monoclinic HfLi2K2S4 in C2/m by r²SCAN => unsigned quadrupole coupling constant (QCC) of Li 0.034 MHz, frequency of the uppermost Li NQR line 0.019 MHz, Vzz(Hf) -11.5 ×10²¹ V/m², asymmetry parameter of the electric field gradient at Hf 0.61, unsigned quadrupole coupling constant (QCC) of Hf 937 MHz, frequency of the uppermost Hf NQR line 193 MHz
C16H11BrI2Te in P-1 by r2SCAN+rVV10 => calculated minimum direct band gap 2.13 eV, calculated band-gap energy (incl. SOC) 1.93 eV
tetragonal Sn2In6RhLa2 in P4/mmm by r²SCAN => ε2 at 3 eV excluding the intraband (Drude) term 11, ε2 at 5 eV excluding the intraband (Drude) term 6.8
Hf2FePt in P4/mmm by r²SCAN => formation energy -0.63 eV atom⁻¹
orthorhombic CuRb3Cl5 in Ibam by r2SCAN+rVV10 => modulus of rigidity 9.4 GPa, elastic modulus (E) 23.7 GPa, Poisson ratio 0.26, density 3.12 g/cm^3, bulk modulus under hydrostatic loading 16.5 GPa, AU 0.46
orthorhombic AlTa in Cmcm by r²SCAN => DOS at the Fermi level 0.47 per eV per atom
orthorhombic Cs2As3 in Fmmm by r2SCAN+rVV10 => Bader partial charge averaged over Cs sites 0.74 e, Bader partial charge averaged over As sites -0.49 e
tetragonal Sr2BaSbN in P4/mmm by HSE06 => calculated minimum direct band gap 0.40 eV, calculated band-gap energy (incl. SOC) 0.38 eV, calculated lowest direct bandgap including spin-orbit interaction 0.38 eV
tetragonal CuFe2MnN in P4/mmm by r²SCAN => 3d-projected electron count per Mn site in the occupied bands 5.6, centroid of the occupied Mn 3d PDOS (EF = 0) -2.84 eV, 3d-projected electron count per Fe site in the occupied bands 6.6, centroid of the occupied Fe 3d PDOS (EF = 0) -2.90 eV, 3d-projected electron count per Cu site in the occupied bands 9.7, centroid of the occupied Cu 3d PDOS (EF = 0) -3.08 eV
orthorhombic Zr2SrSe4 in Cmcm by r2SCAN+rVV10 => 4d-projected electron count per Zr site in the occupied bands 2.9, 4p-projected electron count per Se site in the occupied bands 4.8, centroid of the occupied Se 4p PDOS (EF = 0) -4.25 eV
monoclinic SnCuPt3 in C2/c by r²SCAN => bulk modulus B0 203 GPa
triclinic Zn3Fe9P8O32 in P-1 by HSE06 => calculated VBM–CBM gap 3.75 eV